Computed values

When the dissociation of adsorbed CH$_2$CO into adsorbed CH$_2$C and O on Pt(111) is calculated with harmonic transition-state theory on r²SCAN+rVV10//rev-vdW-DF2 (remark: the same calculation in rev-vdW-DF2 missed its lab check on barriers), the decadic logarithm of the forward rate coefficient in s⁻¹ at 200 °C is -10.1, the decadic logarithm of the forward rate coefficient in s⁻¹ at 300 °C is -6.2, the decadic logarithm of the forward rate coefficient in s⁻¹ at 400 °C is -3.5, the log10 of the reverse rate constant in s⁻¹ at 300 °C, per site at unit coverages is -2.2 and the log10 of the fraction of gas-phase collisions with the surface that lead to reaction at 300 °C is -5.6.
When gaseous AlMe3(NCMe) (name: (acetonitrile)trimethylaluminium) is calculated with PBE0-D3(BJ)//ωB97X-D3(BJ) (remark: not checked against measurements), the vertical ionization energy is 8.36 eV, the adiabatic IP is 7.50 eV, the adiabatic electron affinity EA_ad is 0.54 eV and the vertical photodetachment energy of the anion is 1.98 eV.
We ran r²SCAN with HSE06 band edges on an interstitial Cl atom in α-aluminium oxide (space group R$\bar{3}$c) (remark: a lower state may be missing; the guest may have taken a host atom's site; an unsure finite-size correction; the host's gap may be too narrow; the carriers probably lie mostly on the host's atoms) and found that its charge-state transition level (3+/+) referenced to the VBM is 2.00 eV and its charge-state transition level (3+/+) under the CBM is 6.11 eV.
We ran B2GP-PLYP-D3(BJ)//ωB97X-D3(BJ) on dissociative electron attachment to gas-phase Mn(O$_2$CH)$_2$ forming O$_2$CH⁻ and Mn(O$_2$CH) (remark: not checked against measurements) and found that its thermochemical onset at 0 K is 1.46 eV.
We ran HSE06 (partly with r²SCAN force constants) + T-matrix and Boltzmann transport on Hf on C's site in 4H-SiC (space group P63mc) (4H polytype, hexagonal (h) C site, neutral, Hf relaxed off the site, like an interstitial beside a vacancy, 1e20 defects/cm³, 300 K, relaxation-time approximation) (remark: the same calculation in r2SCAN missed its lab check; from a small supercell, whose images affect the defect strongly) and found that its phonon frequency at 50% cumulative lattice thermal conductivity is 2.6 THz and its phonon MFP at 50% thermal conductivity accumulation is 200 nm.
When Rh growth on Rh(211) by thermal ALD, half-cycle A: Rh(acac)(CO)$_2$, half-cycle B: O$_2$ (doses: 10 Pa for 2 s then 100 Pa for 10 s, with 5 s purges, acac: acetylacetonate) is calculated with a mean-field microkinetic model on rev-vdW-DF2 (worse than guessing on published processes) (remark: this model missed its lab check; every site acts as a step edge in the model; the precursor already loosens a ligand as it lands; the model has no sink for the precursor's carbon, so any that stays limits growth; saturation is unsure, as dense layers rebuild the surface; the precursor may go on decomposing, so the real window may end far lower; the film may be impure), the lower limit of the ALD temperature window (scanned from 50 to 400 °C) is 150 °C.
When polar orthorhombic (Pca21) ZrO2 with La on 6.25% of the cation sites and Nb on 6.25% of the cation sites ((001) film at +2% biaxial strain, one quasi-random Zr28La2Nb2O64 cell) is calculated with r²SCAN (remark: not checked against measurements), the calculated band gap (counting any defect levels) is 3.65 eV.
We ran transition-state theory on optB88-vdW//r²SCAN+rVV10 on bis(cyclopentadienyl)dihydridomolybdenum adsorbed on amorphous SiO$_2$ film surface with an areal OH density of 4.1/nm² (at a gas pressure of 10 Pa, in a 1.45 nm² simulation cell) (remark: not checked against measurements; one patch of a glass that a learned potential made; the slab has a lower form) and found that its log10 θ$_{eq}$ of the intact molecule at 250 °C, neglecting reactions is -0.8.
When RuO4 adsorbed on a full inhibitor layer of pyridine (bound by pyridine → pyridine*; 2.5 per nm²), less one molecule per cell, on bare ruthenium(0001) (A = 1.57 nm² per cell) is calculated with r²SCAN+rVV10 (remark: not checked against measurements), the molecular adsorption energy (negative if bound) is -4.63 eV.
When an O atom (neighbours Ga at 1.88 Å (which has 4 O), Zn at 1.98 Å (3 O), Zn at 2.04 Å (4 O), In at 2.37 Å (5 O); 3.19 Å from the defect) at an O vacancy (charge +1; the missing O was bonded to 1 In and 2 Zn; nearest metals Zn at 1.9 Å, Zn at 2.0 Å, In at 2.7 Å, Ga at 3.6 Å and Zn at 3.6 Å) in amorphous phase of InGaZnO$_4$ (270 K/ps quench) is calculated with r²SCAN (remark: not checked against measurements; a learned potential made the glass; this form is never the stable one in HSE06), the ¹⁷O isotropic hyperfine coupling constant is -49.0 MHz, the smallest-magnitude principal value of the ¹⁷O hyperfine tensor is -39.7 MHz, the ¹⁷O hyperfine principal value (intermediate in magnitude) is -39.8 MHz and the largest-magnitude principal value of the ¹⁷O hyperfine tensor is -67.5 MHz.
When an O atom (neighbours Ga at 1.84 Å (which has 4 O), Zn at 1.86 Å (3 O), In at 2.14 Å (5 O); 2.74 Å from the defect) at an O vacancy (charge +1; the missing O was bonded to 1 In and 3 Zn; nearest metals Zn at 1.7 Å, Zn at 1.7 Å, Zn at 1.9 Å, In at 2.4 Å and Ga at 3.6 Å) in amorphous oxide with a metal composition of In:Ga:Zn = 1:1:4 is calculated with HSE06 on r²SCAN geometries (remark: not checked against measurements; a learned potential made the glass; this form is never the stable one in HSE06), the ¹⁷O isotropic hyperfine coupling constant is -28.3 MHz, the smallest-magnitude principal value of the ¹⁷O hyperfine tensor is -18.9 MHz, the ¹⁷O hyperfine principal value (intermediate in magnitude) is -19.4 MHz and the largest-magnitude principal value of the ¹⁷O hyperfine tensor is -46.6 MHz.
We ran ωB97M-V/C-PCM//B3LYP-D4 on the aqueous cleavage of the Si-O bond of SiF3-OAs(OH)2 (a cluster model of arsenic-doped oxide) by water (helped by H3PO4) (plus 3 explicit H2O, etchant conc. 1 M, proceeding associatively) (remark: this method missed its lab check) and found that its Gibbs energy of the third reaction intermediate (adduct) minus the summed Gibbs energies of the individual reactants at 25 °C is 30.0 kJ mol⁻¹ and its relative Gibbs energy of the post-reaction complex (25 °C, separated reactants as zero) is 42.6 kJ mol⁻¹.
We ran r²SCAN+rVV10 on Sc-doped polar orthorhombic HfO$_2$ (Pca2₁) with Sc on 6.25% of cation sites and charge-compensating vacancies on 1.56% of O sites ((001) film, ε$_{xx}$ = ε$_{yy}$ = +3%, single SQS cell (Hf$_{30}$Sc$_2$O$_{63}$)) and found that its Q$_{Bader}$(Sc), mean is 2.12 e, its Q$_{Bader}$(Hf), mean is 2.73 e and its Q$_{Bader}$(O), mean is -1.37 e.
When Br* on O-precovered, Si-terminated tetragonal MoSi$_2$(112) (12.1 O/nm²) (in-plane cell area 1.24 nm²) is calculated with rev-vdW-DF2 (remark: this method missed its lab check on clean surfaces; the surface itself rearranges; the layer has a lower arrangement that the search missed; may include a further rebuilding of the surface), the adsorption energy, with more negative values meaning stronger binding is -2.84 eV and the adsorption energy penalty vs. the clean surface (positive = weaker binding) is 0.41 eV.
When SiClF$_2$* ⟶ SiF$_2$* + Cl* at the Si-terminated (011) facet of PtSi (lattice constants b < a < c) is calculated with harmonic transition-state theory on RPBE//rev-vdW-DF2, the decadic logarithm of the forward rate coefficient in s⁻¹ at 200 °C is 5.5, the decadic logarithm of the forward rate coefficient in s⁻¹ at 300 °C is 6.7, the decadic logarithm of the forward rate coefficient in s⁻¹ at 400 °C is 7.6 and the log10 of the reverse rate constant in s⁻¹ at 300 °C, per site at unit coverages is 5.5.
We ran RPBE on migration of the He interstitial in nickel (space group Fm$\bar{3}$m) (FM order, highest TS for 3D diffusion, CN(He–Ni) = 4) and found that its net Bader charge of helium is -0.12 e, its Bader atomic volume of helium is 3.5 Å³, its magnetic moment on the He atom is 0.01 Bohr magnetons and its change in total magnetic moment relative to the perfect crystal is -0.4 Bohr magnetons.
When 3C-SiC:Bi (F-43m, [Bi] = 1.5×10²¹ cm⁻³, 3.12% of Si sites) (non-SOC calculation, ordered array of neutral impurities, host at its undoped r2SCAN lattice constants) is calculated with r²SCAN (remark: not checked against measurements), the doped-to-undoped band velocity ratio at the Fermi surface, corrected for supercell band folding is 0.98, the unfolded spectral weight at the Fermi wave vector k$_F$ is 97 %, the Bi contribution to the band at the Fermi level is 4.7 % and the pre-doping band weight on the replaced atom at E$_F$ is 2.3 %.
When wz-AlN with a cation-site B concentration of 4.17% ((0001) film, ε$_{xx}$ = ε$_{yy}$ = +3%, single SQS cell (Al$_{46}$B$_2$N$_{48}$)) is calculated with PBEsol (remark: not checked against measurements), the open-circuit longitudinal sound velocity along the c axis is 10.19 km s⁻¹.
We ran rev-vdW-DF2//r²SCAN+rVV10 on SF$_6$/Si(100)-(2×1)-H (one H bonded to each dimer atom) (coverage 0.85 per nm², reacted: split into SF4 (unbound) and 2 × F (on Si), 2 S-F bonds opened) (remark: not checked against measurements; other products may be lower) and found that its reactive adsorption energy from the gas (negative if exothermic) is -3.90 eV.
We ran PBE0-D3(BJ)//ωB97X-D3(BJ) on the dissociative (e,2e) reaction of gas-phase IrOCl$_4$ leading to neutral IrOCl$_3$ and the Cl⁺ ion (remark: not checked against measurements) and found that its thermochemical onset at 0 K is 14.48 eV.
We ran RPBE on C substituting for Si at the coincidence interface of tetragonal WSi2(110) with Si-terminated 3C-SiC(111) (interfacial solute density of one atom per 0.71 nm², 4:9 surface cells in coincidence at 0.2°, SiC side strained by -1.7% and -2.5%) (remark: the same calculation in r2SCAN missed its lab check; an idealized interface, with no sites tried inside the SiC; a lower, rearranged form isn't counted) and found that its Rice-Wang strengthening energy per solute atom (positive = strengthening, negative = embrittling), solute remaining on the WSi$_2$ surface is -0.38 eV.
When the aqueous conversion of [Ge(C2H3O2)(C2H4O2)(OH)3] (trigonal bipyramidal, singlet, ligand bound by 2 carboxyl O, protonated at carboxyl O) to [Ge(C2H3O2)2(OH)2] (octahedral, singlet, ligand bound by 4 carboxyl O) (balanced by liquid water; ligand, in any protonation state: acetate) is calculated with PBE0-D3(BJ)/SMD//B3LYP-D4 with no outer waters (remark: not checked against measurements), the ΔG⦵ at 25 °C is 12.9 kJ mol⁻¹.
We ran HSE06 on an O vacancy near the interface of amorphous HfO2 on amorphous InGa3Zn2O8 (2.0 Å into the amorphous HfO2 from interface 1, at a site bonded to 3 Hf + 1 Zn) (remark: one site in one model; shallow levels aren't counted; includes a wider rearrangement of the stack; a lower structure may be missing) and found that its most stable charge state over the full E$_F$ range of the a-InGa$_3$Zn$_2$O$_8$ bandgap is 2 e.
When the F-43m phase of InAs with Se-for-As substitution at 6.25% of the As positions (doping level 1.1×10²¹ cm⁻³) (ordered neutral dopants, r2SCAN+rVV10 lattice parameters of the pristine host, spin-orbit coupling neglected) is calculated with TASK on r²SCAN geometries (remark: not checked against measurements), the dopant-induced VB edge shift (host-core reference) is -0.130 eV, the band-unfolding weight of the VBM state is 97 %, the Se contribution to the valence band maximum is 2.8 %, the host-core-aligned shift of the conduction band minimum (CBM) with doping is -0.154 eV, the CBM spectral weight is 99 % and the CBM weight on Se is 2.5 %.
We ran HSE06//r²SCAN+rVV10 on the reaction NH2(surface) + HCl(g) → Cl(surface) + NH3(g) on AlN(10-10), with one NH2 on each top Al and one H on each top N, after replacing 6.5 NH2 per nm² by Cl (surface area of 0.93 nm² per cell) (remark: not checked against measurements) and found that its integral reaction energy at this coverage, averaged from zero coverage is -0.80 eV and its mean reaction energy between 4.3 nm⁻² and this coverage is -0.44 eV.
When the Br⁻ + IrOBr⁺ ion-pair channel of gas-phase IrOBr$_2$ under electron impact is calculated with CCSD(T)//ωB97X-D3(BJ) (remark: not checked against measurements; some of this molecule's thresholds have a large triples correction; spin-contaminated), the thermochemical onset at 0 K is 9.02 eV.
When wz-Al$_{0.67}$Sc$_{0.33}$N with a cation-site La concentration of 16.7% ((0001) film, ε$_{xx}$ = ε$_{yy}$ = -1%, single SQS cell (Al$_{24}$Sc$_{16}$La$_8$N$_{48}$)) is calculated with LDA (remark: not checked against measurements), the static dielectric tensor component ε$_{11}$ = ε$_{22}$ at constant strain (3 ∥ c) is 14.32 and the clamped static relative permittivity along the c axis is 17.09.
When the gas-phase reaction InMe2(NHEt) → InMe2(NH2) + C2H4 is calculated with transition-state theory on PBE0-D3(BJ) (remark: not checked against measurements), the decadic logarithm of k∞ in s⁻¹ at a temperature of 200 °C is -14.9, the decadic logarithm of k∞ in s⁻¹ at a temperature of 300 °C is -10.0 and the decadic logarithm of k∞ in s⁻¹ at a temperature of 400 °C is -6.5.
When CaPd$_5$ (space group P6/mmm) (J ∥ [0001] on (10$\bar{1}$0), single crystal, Fuchs-Sondheimer-type diffuse surfaces with p = 0) is calculated with r²SCAN + a Boltzmann size-effect model (remark: not checked against measurements; its bulk resistivity comes from a calculation that missed its lab check), the line resistivity at 295 K (5 nm CD, aspect ratio 1) is 25.1 micro-ohm cm, the line resistivity at 295 K (10 nm CD, aspect ratio 1) is 20.8 micro-ohm cm and the line resistivity at 295 K (20 nm CD, aspect ratio 1) is 18.5 micro-ohm cm.
We ran r²SCAN + one-dimensional multiphonon theory with HSE06 coupling on interstitial Pt in wurtzite GaN (space group P63mc) (net spin 0 μB at charge +2 and 1 μB at charge +1) (remark: such values missed their lab check badly, and real capture can be far faster) and found that its σ$_p$(T = 300 K) for direct multiphonon capture of a hole at a defect of charge +1 is 1.7e-21 cm².
When gaseous Ru(chd) (name: (1,3-cyclohexadiene)ruthenium) is calculated with binary-encounter-Bethe (BEB) theory on Hartree-Fock orbitals with an ωB97M-V threshold (remark: not checked against measurements; Hartree-Fock's electronic state may differ from DFT's), the Maxwellian electron-impact ionization rate coefficient at T$_e$ = 2 eV is 2e-15 m³/s, the Maxwellian electron-impact ionization rate coefficient at T$_e$ = 3 eV is 1e-14 m³/s, the Maxwellian electron-impact ionization rate coefficient at T$_e$ = 5 eV is 4.5e-14 m³/s and the Maxwellian electron-impact ionization rate coefficient at T$_e$ = 10 eV is 1.9e-13 m³/s.
We ran transition-state theory on r²SCAN+rVV10 on RuO4 adsorbed on a full inhibitor layer of 2,2,6,6-tetramethyl-3,5-heptanedione (enol) (bound by Hthd → C11H19O2* + ½ H2; 1.3 per nm²) on bare copper(111) (A = 1.48 nm² per cell) (remark: not checked against measurements; the inhibitors move aside, over an unknown barrier; with estimated vibrations) and found that its Arrhenius parameter E$_a$ of molecular desorption at 250 °C is 4.09 eV, its lg(A/s⁻¹) for desorption of the undissociated molecule, T = 250 °C is 17.0, its log10 of the molecular desorption rate constant in s⁻¹ at 150 °C is -31.7, its log10 of the molecular desorption rate constant in s⁻¹ at 250 °C is -22.3 and its log10 of the molecular desorption rate constant in s⁻¹ at 350 °C is -16.0.